Calculated properties

At the r²SCAN+rVV10 level, the reaction Mo(CO)6 → Mo(CO)5* + CO at a full inhibitor layer of hexafluoroacetylacetone (enol) (bound by Hhfac + OH* → C5HO2F6* + H2O; 2.7 per nm²), less one molecule per cell, on amorphous Al2O3 with 7.2 OH/nm² (1.11 nm² periodic slab model) (remark: an unconfirmed saddle; one patch of a glass that a learned potential made; the slab has a lower form) shows a r‡(Mo–O) for the reacting atoms of 2.73 Å and a r‡(Mo–C) for the reacting atoms of 2.71 Å.